Calculated properties

InAl4Sb5 (Imm2); r2SCAN+rVV10; one-dimensional rms displacement of In atoms at 0 K: 0.043 Å; one-dimensional rms displacement of Al atoms at 0 K: 0.055 Å; one-dimensional rms displacement of Sb atoms at 0 K: 0.040 Å
NbFePt<sub>6</sub> (P4/mmm, tetragonal); r2SCAN meta-GGA; (V<sub>xx</sub> − V<sub>yy</sub>)/V<sub>zz</sub> at the Fe site: 0.08
Ba3SrSb2O9 (P-1), holes; HSE06 + SOC (remark: The holes are so heavy that they may hop rather than move in bands, which the calculation assumes); maximum power factor divided by relaxation time at 600 K: 6.7 ×10¹⁰ W/(m K² s); maximum power factor divided by relaxation time at 900 K: 7.6 ×10¹⁰ W/(m K² s)
Mg14MnTiO16 (Pmmm); r2SCAN meta-GGA; magnon velocity (minimum): 0.93 km/s
HoUSe<sub>4</sub> (C2/m, monoclinic); r2SCAN+rVV10 (remark: 4f levels left out); formation energy with SOC: -1.648 eV atom⁻¹
MgGe<sub>4</sub>V<sub>8</sub>O<sub>16</sub>F<sub>8</sub> (P1, triclinic); r2SCAN+U shifted to the HSE06 gap; 589 nm absorption coefficient due to k-conserving transitions: 17 per μm
CrRh<sub>2</sub>Au (P4/mmm, tetragonal); r2SCAN + SOC; magnetocrystalline anisotropy K: -0.40 MJ/m³; magnetic anisotropy ΔE: -0.15 meV per magnetic atom
VMnNi<sub>6</sub> (P4/mmm, tetragonal); r2SCAN + SOC; Mn orbital moment for magnetization along the c axis: 0.014 μB; Mn orbital moment for magnetization along the a axis: 0.015 μB
AlPO<sub>4</sub> (aluminum phosphate) (P2<sub>1</sub>, monoclinic), electrons in the conduction band; r2SCAN + SOC; 300 K Seebeck coefficient when doped to 1e+18 carriers per cubic centimeter: -419 μV K⁻¹
Ba2CuAuSb2 (P-6m2), 197Au Mössbauer spectrum; r2SCAN+rVV10; Au quadrupole splitting: 5.06 mm/s; V<sub>zz</sub> at the Au nucleus: 47.7 ×10²¹ V/m²; (V<sub>xx</sub> − V<sub>yy</sub>)/V<sub>zz</sub> at the Au site: 0.00
Ca<sub>6</sub>GeO<sub>8</sub> (Fm-3m, cubic), free holes; HSE06 + SOC; maximum power factor divided by relaxation time at room temperature: 41 ×10¹⁰ W/(m K² s); maximum power factor divided by relaxation time at 600 K: 57 ×10¹⁰ W/(m K² s); maximum power factor divided by relaxation time at 900 K: 56 ×10¹⁰ W/(m K² s)
NbIr (P2<sub>1</sub>/m, monoclinic); r2SCAN meta-GGA; magnitude of the Ir quadrupole coupling constant: 152 MHz; maximum iridium nuclear quadrupole resonance (NQR) frequency: 85.3 MHz
VO<sub>2</sub> (vanadium dioxide) (Imm2, orthorhombic); r2SCAN+U shifted to the HSE06 gap; 589 nm absorption coefficient due to k-conserving transitions: 42 per μm
Ba4Ti3O10 (Fmm2), La on Ba's site, site 8c at 0 0.07 0, in the growth that favours it most; r2SCAN with HSE06 band edges (remark: further charges may be stable); defect formation energy at the valence band maximum (q = +1): -3.39 eV
SrRh2Cu4 (I4/mmm); r2SCAN + SOC; Rh orbital moment for magnetization along the c axis: 0.035 μB; Rh orbital moment for magnetization along the a axis: 0.071 μB
MgHg<sub>2</sub>Cl<sub>6</sub> (P-1, triclinic); r2SCAN+rVV10; magnitude of the Hg quadrupole coupling constant: 351 MHz; maximum mercury nuclear quadrupole resonance (NQR) frequency: 176 MHz
MnNiRhPt (Pmmm, orthorhombic); r2SCAN + SOC; Mn orbital moment for magnetization along the b axis: 0.033 μB; Ni orbital moment for magnetization along the b axis: 0.048 μB; Rh orbital moment for magnetization along the b axis: 0.031 μB; Pt orbital moment for magnetization along the b axis: 0.049 μB; Mn orbital moment for magnetization along the a axis: 0.026 μB
rosenhahnite (Ca<sub>3</sub>Si<sub>3</sub>O<sub>8</sub>(OH)<sub>2</sub>), free holes; HSE06 + SOC (remark: The holes are so heavy that they may hop rather than move in bands, which the calculation assumes); maximum power factor divided by relaxation time at 900 K: 5.6 ×10¹⁰ W/(m K² s)
ZrCrAl<sub>5</sub> (P4/mmm, tetragonal); r2SCAN + SOC; Zr orbital moment for magnetization along the c axis: -0.002 μB; Cr orbital moment for magnetization along the c axis: -0.005 μB; Zr orbital moment for magnetization along the a axis: -0.001 μB; Cr orbital moment for magnetization along the a axis: 0.001 μB
HfPdAu (Cmmm); r2SCAN meta-GGA; magnitude of the Au quadrupole coupling constant: 125 MHz; maximum gold nuclear quadrupole resonance (NQR) frequency: 64.9 MHz
antiferrodistortive strontium titanate, Al on the Ti site, in the growth environment that most promotes this defect; r2SCAN with HSE06 band edges (remark: By its imaginary polar vibration the perfect crystal would distort at 0 K, and these numbers are for the undistorted form); defect formation energy E^f for a mid-gap Fermi level: -0.08 eV
ErIr3B2 (P6/mmm), 193Ir Mössbauer spectrum; r2SCAN meta-GGA; Ir quadrupole splitting: 2.77 mm/s; V<sub>zz</sub> at the Ir nucleus: 17.3 ×10²¹ V/m²; (V<sub>xx</sub> − V<sub>yy</sub>)/V<sub>zz</sub> at the Ir site: 0.49
Ba<sub>2</sub>MnHfTe<sub>5</sub> (Cmc2<sub>1</sub>, orthorhombic); r2SCAN meta-GGA; magnon velocity (minimum): 0.14 km/s
PtTiO<sub>4</sub> (I4<sub>1</sub>md, tetragonal); r2SCAN meta-GGA; 298 K rms displacement ⟨u_c²⟩^(1/2) of platinum atoms: 0.044 Å; r.m.s. amplitude of thermal vibration of Pt transverse to the c-axis at T = 298 K: 0.048 Å; 298 K rms displacement ⟨u_c²⟩^(1/2) of titanium atoms: 0.064 Å; r.m.s. amplitude of thermal vibration of Ti transverse to the c-axis at T = 298 K: 0.073 Å; 298 K rms displacement ⟨u_c²⟩^(1/2) of oxygen atoms: 0.061 Å; r.m.s. amplitude of thermal vibration of O transverse to the c-axis at T = 298 K: 0.077 Å
Ba2MgGe2O7 (P-421m), F on O's site, site 4e at 0.36 0.86 0.73, in the growth that favours it most; r2SCAN with HSE06 band edges; defect formation energy E^f for a mid-gap Fermi level: 0.44 eV
TaFeNiIr (Pmmm); r2SCAN + SOC; Ir orbital moment for magnetization along the b axis: 0.013 μB
YCr2MoO6 (R3); r2SCAN meta-GGA; Curie temperature T<sub>C</sub>: 154 K; mean-field ordering temperature: 277 K; Curie–Weiss θ: -278 K; bandwidth of spin-wave excitations: 71 meV; spin wave stiffness D: 189 meV Å²; exchange stiffness constant: 2.0 pJ/m
geikielite (magnesium titanate) (R-3, rhombohedral), Mg on the Ti site, in the growth environment that most promotes this defect; r2SCAN with HSE06 band edges; defect formation energy E^f for a mid-gap Fermi level: 1.40 eV
Ca<sub>3</sub>IrIn (Fmmm, orthorhombic), recoil-free γ-ray resonance absorption by iridium-193; r2SCAN meta-GGA; Ir quadrupole splitting: -4.31 mm/s; V<sub>zz</sub> at the Ir nucleus: -26.2 ×10²¹ V/m²; (V<sub>xx</sub> − V<sub>yy</sub>)/V<sub>zz</sub> at the Ir site: 0.64
Mg<sub>4</sub>Au<sub>2</sub>In<sub>5</sub> (P2/m, monoclinic); r2SCAN meta-GGA; V<sub>zz</sub> at the Au nucleus: 16.6 ×10²¹ V/m²; (V<sub>xx</sub> − V<sub>yy</sub>)/V<sub>zz</sub> at the Au site: 0.53; magnitude of the Au quadrupole coupling constant: 219 MHz; maximum gold nuclear quadrupole resonance (NQR) frequency: 115 MHz
K2Ca(CO3)2 (R-3m), at 300 K; r2SCAN meta-GGA; frequency at 90% cumulative lattice thermal conductivity for 100 nm grains: 210 cm^-1
Ba<sub>2</sub>IrIn (Cm, monoclinic); r2SCAN+rVV10; magnitude of the In quadrupole coupling constant: 379 MHz; maximum indium nuclear quadrupole resonance (NQR) frequency: 59.8 MHz